Calculated properties

Q: What does RPBE//rev-vdW-DF2 give for Mo(CH3C(CH2)(CH3)N)((CH3)3CN) adsorbed on Mo(111) (remark: the same calculation in rev-vdW-DF2 missed its lab check)?
A: The formation energy (reference phases: Mo(s), CH4(g), NH3(g), H2(g)) is 6.29 eV.

Task: estimate the rev-vdW-DF2 on r²SCAN+rVV10 geometries result for single Au atom on freestanding monolayer h-BN with one B vacancy (remark: the same calculation in r2SCAN+rVV10 missed its lab check).
Answer: binding energy at the global-minimum site with respect to the free atom, positive if bound 3.89 eV, penetration transition-state energy vs. free atom -3.13 eV, most favourable site energy, adatom on the perfect sheet taken as zero -3.52 eV and relative energy of the pass-through transition state (zero: adatom on pristine sheet) -2.77 eV

Task: estimate the ωB97M-V/SMD//B3LYP-D4 with 12 explicit outer waters and a learned potential's vibrations result for the aqueous conversion of [Ba(HPO4)(H2O)7] (square antiprismatic, singlet, ligand bound by 1 phosphoryl O, protonated at phosphoryl O) to [Ba(HPO4)(H2O)8] (capped square antiprismatic, singlet, ligand bound by 1 phosphoryl O, protonated at phosphoryl O) (balanced by liquid water; ligand, in any protonation state: phosphate) (remark: not checked against measurements; unsure by about 10 kJ/mol).
Answer: ΔG° at 25 °C 13.0 kJ mol⁻¹

Q: What does rev-vdW-DF2 give for HBr(ads) on Si-terminated WSi2(112), tetragonal phase?
A: The change in zero-point energy upon adsorption is 0.02 eV, the net charge of the adsorbed species by Bader analysis is -0.09 e, the Δφ on adsorption at 1.24 nm² per adsorbate is 0.25 eV and the largest harmonic frequency of the adsorbed species is 2046 cm^-1.

Q: What does rev-vdW-DF2//PBE0-D3(BJ) give for the gas-phase reaction MoOBr4 → MoOBr3 + Br (remark: not checked against measurements)?
A: The enthalpy change for the reaction at 298 K is 178.6 kJ mol⁻¹.

Q: What does HSE06-D3(BJ)//r²SCAN+rVV10 give for the reaction As4(g) → As4* (adsorption of a growth species) on clean Ge(001)-(2×1) (2.56 nm² cell) (remark: not checked against measurements)?
A: The Ead (< 0 for a bound adsorbate) is -1.74 eV.

Task: estimate the transition-state theory on r²SCAN+rVV10 result for the reaction H* + H* → H2(g) (recombinative desorption) at the two atoms of one dimer (Si-H and Si-H) on H:Si0.5Ge0.5(001)-2×1 (2.46 nm² cell) (remark: this method missed its lab check on barriers; one random arrangement of the alloy).
Answer: decadic logarithm of the kinetic constant for passing over the barrier, k in s⁻¹, at 400 °C -6.0, decadic logarithm of the kinetic constant for passing over the barrier, k in s⁻¹, at 600 °C -1.5, decadic logarithm of the kinetic constant for passing over the barrier, k in s⁻¹, at 800 °C 1.3 and decadic logarithm of the kinetic constant for passing over the barrier, k in s⁻¹, at 1000 °C 3.2

Q: What does r²SCAN+rVV10 give for a substrate-free ZrO2 film with a thickness of 6 cation layers, cut parallel to the (010) plane of the polar Pca21 crystal (polar axis c, with 1 H2O taken up on each face per 27 Å² cell) (remark: not checked against measurements)?
A: The E − E_ref (ref.: bulk monoclinic P21/c with isolated H2O at 0 K) is 296.0 meV per cation and the bulk energy of the parent phase with respect to monoclinic P21/c bulk is 34.8 meV per cation.

Q: What does HISS give for the tellurium–vacancy pair in diamond cubic Si (net spin 1 μB at charge -1 and 0 μB at charge -2) (remark: it has rearranged away from the named sites; such values missed their lab check)?
A: The reorganisation energy λ for q = -1, starting at the q = -2 equilibrium geometry is 0.41 eV and the reorganisation energy λ for q = -2, starting at the q = -1 equilibrium geometry is 0.26 eV.

Q: What does optB86b-vdW on r²SCAN geometries give for vacancy-mediated migration of tungsten in NbC (Fm-3m, #225) (on Nb's site, paired with a vacancy of Nb) (remark: not checked against measurements; activation energies built on it missed their lab check)?
A: The migration energy for three-dimensional diffusion is 4.86 eV and the maximum saddle-point energy of the dopant-moving jumps, with the lowest dopant–vacancy pair as zero is 4.74 eV.

Q: What does PBE0-D3(BJ) on r²SCAN+rVV10 geometries give for the reaction Si-N + H2 → Si-H + H-N of one molecule with one Si-N bond in amorphous SiCN:H with a hydrogen content of 39 at.% (simulation cell Si36N22C28H54) (at one 1.77 Å bond picked as typical, with the attacked Si bonded to 1 N and 3 C, and the leaving N to 3 Si at angles of 113° and 119° to the bond) (remark: barely checked against measurements; the glass is a bond-switching model; probably about 0.2 eV too low, to judge by coupled cluster on molecules; the highest of 2 saddles)?
A: The relative TS energy ΔETS (w.r.t. the gas-phase reactant and guest-free glass) is 2.57 eV and the activation energy relative to the molecule's lowest-energy state next to the bond is 2.69 eV.

Q: What does r²SCAN+rVV10//rev-vdW-DF2 give for SiH2OC(CH3)(CHC(CH3)(O))* on mixed Co/Si-terminated CoSi(100) (remark: the same calculation in rev-vdW-DF2 missed its lab check; the slab's lower magnetic state isn't used)?
A: The formation energy ΔEf with respect to gaseous CH4, H2O, SiH4 and H2 is 2.32 eV.

Q: What does PBE0-D3(BJ)//ωB97X-D3(BJ) give for the gas-phase dissociative ionization e⁻ + GaMe3(OH2) → GaMe3 + H2O⁺ + 2 e⁻ (remark: not checked against measurements)?
A: The thermodynamic threshold (T = 0 K) is 12.76 eV.

Q: What does RPBE//rev-vdW-DF2 give for SiCl2 adsorbed on Cu(111) (remark: the same calculation in rev-vdW-DF2 missed its lab check)?
A: The adsorption energy, with more negative values meaning stronger binding is -1.19 eV and the formation energy referenced to gas-phase HCl, SiH4 and H2 is -1.27 eV.

Q: What does r2SCAN give for an O atom (bonded to 2 Ga and 1 Zn; 2.60 Å from the defect) at interstitial H (charge -1; as H on metal; nearest metals Zn at 1.7 Å, Zn at 1.7 Å, Zn at 2.6 Å, Ga at 2.6 Å and Zn at 3.4 Å) in amorphous Ga-Zn-O with Ga:Zn = 1:2 (remark: such values missed their lab check; a learned potential made the glass; usually not the lowest form at this charge)?
A: The oxygen-17 quadrupolar coupling C_Q is 4.58 MHz and the asymmetry ηQ of the quadrupole coupling tensor is 0.75.

Task: estimate the r2SCAN result for a free-standing 1.05 nm thick (110) film of RhAl (Pm-3m, #221) (5 atomic layers, with 8 N atoms/nm² adsorbed in an ordered layer on the top face) (remark: magnetic here, unlike the bulk, perhaps spuriously; functionals differ widely on its moments; the adsorbed layer is unstable against desorbing as molecules).
Answer: highest atom-resolved magnetic moment 0.17 Bohr magnetons, lowest signed atom-resolved magnetic moment (positive along the largest moment) -0.01 Bohr magnetons and Σμ_i over all atoms in the 11-atom cell 0.26 Bohr magnetons

Q: What does LC-ωPBE-D3(BJ)/SMD//B3LYP-D4 give for H3PO4-induced Si–O bond scission in Si(CH3)3–OH (low-k OSG cluster model) in water (3 further explicit waters, etchant at 1 mol/L, direct path with no adduct) (remark: this method missed its lab check)?
A: The G_rel of the reactant complex (RC) at 25 °C, with the infinitely separated reactants set to zero is 23.0 kJ mol⁻¹ and the relative free energy of the product complex (PC) at 25 °C, with the sum of the isolated reactants set to zero is 0.5 kJ mol⁻¹.

Q: What does RPBE-D3//r²SCAN+rVV10 give for NF3 adsorbed on bare bixbyite Y2O3(111) (coverage 0.52 per nm², intact) (remark: not checked against measurements; at best metastable, as a reacted form is lower in r2SCAN+rVV10)?
A: The Ead (negative values indicate attraction to the surface) is -0.21 eV.

Q: What does r²SCAN ΔSCF on r²SCAN+rVV10 geometries give for an N atom (in C2H6N; bonded to 2 C, and to Hf of the surface) of reacted SiMe2(NMe2)2 (split into C4H12NSi (on Hf and O) and C2H6N (on Hf)) on clean monoclinic HfO2(-111) surface (coverage 0.76 per nm²) (remark: not checked against measurements; other products may be lower)?
A: The change in N 1s binding energy from that of N bonded to one Si and 2 C in bis(dimethylamino)dimethylsilane vapour is -1.27 eV, the initial-state N 1s CLS (ref.: N bonded to 2 C and Si in gas-phase BDMADMS) is 0.39 eV and the relaxation part of the N 1s BE shift with respect to N bonded to 2 C and one Si in gas-phase BDMADMS is -1.66 eV.

Q: What does ωB97M-V//ωB97X-D3(BJ) give for gaseous InH3(PMe3) (name: trihydrido(trimethylphosphine)indium)?
A: The cation ΔE_relax (neutral geometry → loosely bound fragments) is -2.47 eV.

Task: estimate the DD-PBE0 on r²SCAN geometries result for interstitial Mo in organosilicate glass (SiCOH) with a CH3/Si ratio of 2/3 (charge +2, Fermi level at mid-gap, mean over cells' lowest sites) (remark: not checked against measurements; the glass is a bond-switching model).
Answer: solution energy relative to an isolated Mo atom -0.94 eV

Task: estimate the ωB97M-V without VV10//ωB97X-D3(BJ) result for gaseous TaF3(NH2) (name: amidotrifluorotantalum).
Answer: μ 2.84 D

Task: estimate the LAK on r²SCAN geometries result for a Zn atom (bonded to 4 O; 3.52 Å from the defect) at an O vacancy holding one H (charge -1; as H on metal; the missing O was bonded to 1 Ga and 3 Zn; nearest metals Zn at 1.4 Å, Zn at 1.9 Å, Zn at 2.0 Å, Ga at 2.3 Å and Zn at 3.3 Å) in amorphous Ga-Zn-O with Ga:Zn = 1:5 (remark: such values missed their lab check; a learned potential made the glass; it may ionize in a larger cell; metals trap two of the electrons, and in HSE06 such forms are almost never as stable as charge +1).
Answer: ⁶⁷Zn quadrupole coupling constant (C_Q) 12.2 MHz

Task: estimate the ωB97M-V//ωB97X-D3(BJ) result for the reaction GeH2(AsH3)⁺(g) → GeH(AsH3)⁺(g) + H(g) (remark: not checked against measurements).
Answer: reaction energy for dissociation at 0 K 1.95 eV